According to r2SCAN+rVV10, In2GeTe4 (I-42m) has an imaginary part of the interband dielectric function at 0.5 eV of 0.00, an imaginary part of the interband dielectric function at 0.75 eV of 0.01, an imaginary part of the interband dielectric function at 1 eV of 0.22, an imaginary part of the interband dielectric function at 1.25 eV of 6.2, an imaginary part of the interband dielectric function at 1.5 eV of 6.7 and an imaginary part of the interband dielectric function at 2 eV of 6.2.
At the r2SCAN level, TiHfB3 (Cmcm) shows an imaginary part of the interband dielectric function at 0.5 eV of 25, an imaginary part of the interband dielectric function at 0.75 eV of 28, an imaginary part of the interband dielectric function at 1 eV of 26, an imaginary part of the interband dielectric function at 1.25 eV of 20, an imaginary part of the interband dielectric function at 1.5 eV of 19 and an imaginary part of the interband dielectric function at 2 eV of 18.
At the r2SCAN level, BaNiRuAs2 (I-4m2) shows an imaginary part of the interband dielectric function at 3 eV of 9.0 and an imaginary part of the interband dielectric function at 5 eV of 7.5.
At the r2SCAN level, In5NiSc (P4/mmm) shows an imaginary part of the interband dielectric function at 3 eV of 19 and an imaginary part of the interband dielectric function at 5 eV of 8.0.
According to r2SCAN, Al2In2Y3 (C2/m) has an imaginary part of the interband dielectric function at 3 eV of 12 and an imaginary part of the interband dielectric function at 5 eV of 7.9.
According to r2SCAN, Rh4MgSr2Ge3 (P-4m2) has an imaginary part of the interband dielectric function at 3 eV of 8.8 and an imaginary part of the interband dielectric function at 5 eV of 4.6.
According to r2SCAN, TaCu2Ge (P4/mmm) has an imaginary part of the interband dielectric function at 0.5 eV of 14, an imaginary part of the interband dielectric function at 0.75 eV of 15, an imaginary part of the interband dielectric function at 1 eV of 16, an imaginary part of the interband dielectric function at 1.25 eV of 17, an imaginary part of the interband dielectric function at 1.5 eV of 16 and an imaginary part of the interband dielectric function at 2 eV of 16.
According to r2SCAN, CrWVTi (F-43m) has an imaginary part of the interband dielectric function at 3 eV of 23 and an imaginary part of the interband dielectric function at 5 eV of 16.
According to r2SCAN, PtVHf2 (P4/mmm) has an imaginary part of the interband dielectric function at 0.5 eV of 52, an imaginary part of the interband dielectric function at 0.75 eV of 33, an imaginary part of the interband dielectric function at 1 eV of 23, an imaginary part of the interband dielectric function at 1.25 eV of 18, an imaginary part of the interband dielectric function at 1.5 eV of 21 and an imaginary part of the interband dielectric function at 2 eV of 22.
According to r2SCAN, Au6Ba2Ge (P-3m1) has an imaginary part of the interband dielectric function at 0.5 eV of 63, an imaginary part of the interband dielectric function at 0.75 eV of 38, an imaginary part of the interband dielectric function at 1 eV of 31, an imaginary part of the interband dielectric function at 1.25 eV of 26, an imaginary part of the interband dielectric function at 1.5 eV of 21 and an imaginary part of the interband dielectric function at 2 eV of 17.
According to r2SCAN, Ag5IrSc6 (Cmmm) has an imaginary part of the interband dielectric function at 0.5 eV of 64, an imaginary part of the interband dielectric function at 0.75 eV of 22, an imaginary part of the interband dielectric function at 1 eV of 12, an imaginary part of the interband dielectric function at 1.25 eV of 10, an imaginary part of the interband dielectric function at 1.5 eV of 10 and an imaginary part of the interband dielectric function at 2 eV of 8.0.
At the r2SCAN level, GaRu5Hf2Si2 (P4/mbm) shows an imaginary part of the interband dielectric function at 3 eV of 20 and an imaginary part of the interband dielectric function at 5 eV of 12.